Ca₆Sb₃Br₂Cl [#157], on the lattice of Ca6As3Br2Cl / r2SCAN / average nearest-neighbor distance ⟨d_NN⟩: 2.844 Å / mean bond length between the Sb site and its 6 nearest neighbours: 2.986 Å
nickel(II) telluride (NiTe), 2D sheet, +1.2% biaxial strain in its plane / PBE / average nearest-neighbor distance ⟨d_NN⟩: 2.511 Å / vertical height h between the lowest and highest atoms: 3.592 Å / shortest bond length from Te to its first coordination sphere: 2.511 Å / d_max from Te to its first coordination shell: 2.513 Å
ordered ZrS₁.₅Te₀.₅ [#31], -3% biaxial strain in the (010) plane, other dimensions held / rev-vdW-DF2 / average nearest-neighbor distance ⟨d_NN⟩: 2.561 Å / shortest bond length from Te to its first coordination sphere: 2.851 Å / d_max from Te to its first coordination shell: 2.952 Å
PtNi₃SiGe₃ [#6], -2.4% uniaxial strain along [001], other dimensions held / PBE / average nearest-neighbor distance ⟨d_NN⟩: 2.368 Å / shortest bond length from Pt to its first coordination sphere: 2.450 Å / d_max from Pt to its first coordination shell: 2.885 Å
In₃Ga₃WO₁₂ [#146], +2% biaxial strain in the (0001) plane, other dimensions held / PBE / average nearest-neighbor distance ⟨d_NN⟩: 1.983 Å / shortest bond length from In to its first coordination sphere: 2.126 Å / d_max from In to its first coordination shell: 2.558 Å
MoReSe4, sheet, -0.5% biaxial strain in its plane / LDA / average nearest-neighbor distance ⟨d_NN⟩: 2.483 Å / vertical height h between the lowest and highest atoms: 3.583 Å / shortest bond length from Se to its first coordination sphere: 2.465 Å / d_max from Se to its first coordination shell: 2.552 Å
zinc-blende SiGe [F-43m], +5.4% shear strain between [110] and [001] / r2SCAN / average nearest-neighbor distance ⟨d_NN⟩: 2.371 Å / shortest bond length from Ge to its first coordination sphere: 2.371 Å / d_max from Ge to its first coordination shell: 2.434 Å
Ti3Hf2C2N3 [Imm2], +2% biaxial strain in the (001) plane, other dimensions held / r2SCAN / average nearest-neighbor distance ⟨d_NN⟩: 2.195 Å / shortest bond length from Hf to its first coordination sphere: 2.235 Å / d_max from Hf to its first coordination shell: 2.330 Å
CaMgHf₂P₄ [#123], +6.75% shear strain between [110] and [001] / r2SCAN / average nearest-neighbor distance ⟨d_NN⟩: 2.668 Å / shortest bond length from Mg to its first coordination sphere: 2.668 Å / d_max from Mg to its first coordination shell: 2.692 Å
TaWC [#12], -3.6% biaxial strain in the (001) plane, other dimensions held / PBE / average nearest-neighbor distance ⟨d_NN⟩: 2.096 Å / shortest bond length from W to its first coordination sphere: 2.082 Å / d_max from W to its first coordination shell: 2.129 Å
Pb₃GeO₄ [#8], on the lattice of Sn3GeO4 / rev-vdW-DF2 / average nearest-neighbor distance ⟨d_NN⟩: 2.149 Å / mean bond length between the Pb site and its 4 nearest neighbours: 2.372 Å
K2BiNbO6 [Pm], on the lattice of K2TaNbO6 / PBEsol / average nearest-neighbor distance ⟨d_NN⟩: 2.116 Å / mean bond length between the Bi site and its 6 nearest neighbours: 2.020 Å
Ti₃CrMo₂N₆ [#174], +1.5% biaxial strain in the (0001) plane, other dimensions held / PBEsol / average nearest-neighbor distance ⟨d_NN⟩: 2.008 Å / shortest bond length from Cr to its first coordination sphere: 2.060 Å / d_max from Cr to its first coordination shell: 2.060 Å
Y3SiN4Br [P-43m], +3% shear strain between [110] and [001] / PBE / average nearest-neighbor distance ⟨d_NN⟩: 2.109 Å / shortest bond length from Br to its first coordination sphere: 2.615 Å / d_max from Br to its first coordination shell: 2.742 Å
NbWS₄ [#8], +2.4% uniaxial strain along [001], other dimensions held / PBE+D3(BJ) / average nearest-neighbor distance ⟨d_NN⟩: 2.426 Å / shortest bond length from W to its first coordination sphere: 2.419 Å / d_max from W to its first coordination shell: 2.427 Å
cubic barium titanate [#221], -4.5% biaxial strain in the (001) plane, other dimensions held / PBEsol / average nearest-neighbor distance ⟨d_NN⟩: 2.075 Å / shortest bond length from Ba to its first coordination sphere: 2.687 Å / d_max from Ba to its first coordination shell: 2.751 Å